DFT results

Q: What does r²SCAN+rVV10 with HSE06 band edges give for Mo at an interstitial site (Moᵢ) in AlSb (remark: a lower state may be missing; a charge may not be stable)?
A: The upper limit of the stable charge-state range is 2 e.

Q: What does r²SCAN with HSE06 band edges give for Fe on Mg's site in MgAl2O4 spinel in Fd-3m (remark: the carriers may be the host's own; a charge may not be stable; this method missed its lab check)?
A: The upper limit of the stable charge-state range is 2 e.

Q: What does DFT-HSE06 give for Ag at an interstitial site (Agᵢ) in β-SiC (remark: a lower state may be missing; a charge may not be stable; a further charge may be stable; this method missed its lab check)?
A: The upper limit of the stable charge-state range is 1 e.

Q: What does DFT-HSE06 give for Mo replacing B (MoB) in cubic BAs?
A: The upper limit of the stable charge-state range is 1 e and the lowest stable charge state is -1 e.

Task: estimate the DD-RSH-CAM result for Ba on Sc's site in ScAl7N8 in Cm (an ordered alloy) (remark: a further charge may be stable; this method missed its lab check).
Answer: upper limit of the stable charge-state range 2 e and lowest stable charge state -1 e

Q: What does r²SCAN+rVV10 with HSE06 band edges give for Mn at an interstitial site (Mnᵢ) in alpha-GeTe in R3m, rhombohedral (remark: a lower state may be missing; a further charge may be stable; this method missed its lab check)?
A: The upper limit of the stable charge-state range is 2 e and the lowest stable charge state is 0.00 e.

Q: What does DD-RSH-CAM give for Se on Si's site in FeSi-type RuSi in P213 (remark: a charge may not be stable; a further charge may be stable; this method missed its lab check)?
A: The upper limit of the stable charge-state range is 2 e.

Q: What does DFT-HSE06 give for P on Y's site in cubic Y2O3 in Ia-3 (on the 24d site with 6 O neighbours at a mean 2.28 Å) (remark: a further charge may be stable)?
A: The upper limit of the stable charge-state range is 2 e and the lowest stable charge state is 0.00 e.

Task: estimate the r²SCAN with HSE06 band edges result for Cr replacing Pb (CrPb) in tetragonal PbTiO₃ in P4mm, tetragonal (remark: a further charge may be stable; this method missed its lab check).
Answer: upper limit of the stable charge-state range 3 e and lowest stable charge state 0.00 e

Task: estimate the DFT-HSE06 result for Y replacing Cd (YCd) in zinc-blende CdS in F4̄3m, cubic (remark: a further charge may be stable; this method missed its lab check).
Answer: upper limit of the stable charge-state range 1 e and lowest stable charge state 0.00 e

Task: estimate the r²SCAN+rVV10 with HSE06 band edges result for Cr replacing Mo (CrMo) in 3R-MoS₂ in R3m, rhombohedral (remark: this method missed its lab check).
Answer: upper limit of the stable charge-state range 0.00 e and lowest stable charge state -1 e

Q: What does r²SCAN with HSE06 band edges give for B at an interstitial site (Bᵢ) in t-ZrO₂ (remark: a lower state may be missing)?
A: The upper limit of the stable charge-state range is 3 e and the lowest stable charge state is -1 e.

Task: estimate the DD-RSH-CAM result for Zn at an interstitial site (Znᵢ) in ceria (CeO₂) in Fm3̄m, cubic (remark: a lower state may be missing; a further charge may be stable; this method missed its lab check).
Answer: upper limit of the stable charge-state range 2 e and lowest stable charge state 0.00 e

Q: What does r²SCAN with HSE06 band edges give for Cd on Ta's site in B-Ta2O5 in C2/c?
A: The upper limit of the stable charge-state range is 3 e and the lowest stable charge state is -3 e.

Q: What does DFT-HSE06 give for Br replacing Se (BrSe) in GeAsSe in Pnna, orthorhombic (remark: a further charge may be stable; this method missed its lab check)?
A: The upper limit of the stable charge-state range is 1 e and the lowest stable charge state is -1 e.

Task: estimate the DD-RSH-CAM result for Na at an interstitial site (Naᵢ) in cubic perovskite SrTiO₃ (remark: a lower state may be missing; this method missed its lab check).
Answer: upper limit of the stable charge-state range 1 e and lowest stable charge state 0.00 e

Q: What does r²SCAN with HSE06 band edges give for N at an interstitial site (Nᵢ) in zinc-blende GeSi (remark: a lower state may be missing)?
A: The upper limit of the stable charge-state range is 1 e and the lowest stable charge state is -1 e.

Task: estimate the r²SCAN with HSE06 band edges result for Bi replacing Ti (BiTi) in rutile (TiO₂) (remark: this method missed its lab check).
Answer: upper limit of the stable charge-state range 1 e and lowest stable charge state -1 e

Task: estimate the DFT-HSE06 result for H at an interstitial site (Hᵢ) in 2H-WS₂ (remark: not checked against measurements).
Answer: upper limit of the stable charge-state range 1 e and lowest stable charge state -1 e

Q: What does DD-RSH-CAM give for Ti replacing B (TiB) in c-BN (remark: this method missed its lab check)?
A: The upper limit of the stable charge-state range is 1 e and the lowest stable charge state is -1 e.

Task: estimate the DFT-HSE06 result for Ge replacing Te (GeTe) in alpha-TeO₂ (remark: a further charge may be stable).
Answer: upper limit of the stable charge-state range 0.00 e and lowest stable charge state -2 e

Task: estimate the DD-RSH-CAM result for Ti replacing W (TiW) in 2H-WSe₂ (remark: a lower state may be missing; this method missed its lab check).
Answer: upper limit of the stable charge-state range 0.00 e

Task: estimate the r²SCAN with HSE06 band edges result for Mg at an interstitial site (Mgᵢ) in HfZrO₄ in P2₁, monoclinic (chemically ordered alloy) (remark: a further charge may be stable; a lower state may be missing).
Answer: upper limit of the stable charge-state range 2 e and lowest stable charge state 0.00 e

Task: estimate the DD-RSH-CAM result for Ge replacing Se (GeSe) in 2H-MoSe₂.
Answer: upper limit of the stable charge-state range 0.00 e and lowest stable charge state -2 e

Q: What does DD-RSH-CAM give for W replacing In (WIn) in InSb (remark: a further charge may be stable; this method missed its lab check)?
A: The upper limit of the stable charge-state range is 1 e and the lowest stable charge state is 0.00 e.

Q: What does DFT-HSE06 give for Cr replacing Si (CrSi) in GeSi₃ in P4̄m2, tetragonal (ordered alloy, Wyckoff position 2g with 2 Si and 2 Ge neighbors at an average distance of 2.38 Å) (remark: this method missed its lab check)?
A: The upper limit of the stable charge-state range is 0.00 e and the lowest stable charge state is -1 e.

Q: What does DFT-HSE06 give for In replacing Si (InSi) in Si₂CN₄ in Aea2, orthorhombic (remark: a further charge may be stable; not checked against measurements)?
A: The upper limit of the stable charge-state range is 0.00 e.

Task: estimate the r²SCAN with HSE06 band edges result for Hf on Zn's site in Zn2SnO4 in P4122 (on the 4a site with 6 O neighbours at a mean 2.13 Å) (remark: a further charge may be stable).
Answer: upper limit of the stable charge-state range 2 e and lowest stable charge state 0.00 e

Q: What does DD-RSH-CAM give for As replacing N (AsN) in GaN (remark: a charge may not be stable)?
A: The upper limit of the stable charge-state range is 3 e.

Q: What does r²SCAN+rVV10 with HSE06 band edges give for B replacing As (BAs) in In₃AlAs₄ in P4̄3m, cubic (chemically ordered alloy) (remark: a further charge may be stable)?
A: The upper limit of the stable charge-state range is 0.00 e and the lowest stable charge state is -2 e.

Q: What does DFT-HSE06 give for S replacing O (SO) in MgO (remark: a charge may not be stable; a further charge may be stable)?
A: The upper limit of the stable charge-state range is 3 e.

Task: estimate the DD-RSH-CAM result for Si at an interstitial site (Siᵢ) in monoclinic As₂Se₃ in P2₁/c, monoclinic (remark: a further charge may be stable; a lower state may be missing; this method missed its lab check).
Answer: upper limit of the stable charge-state range 2 e and lowest stable charge state 0.00 e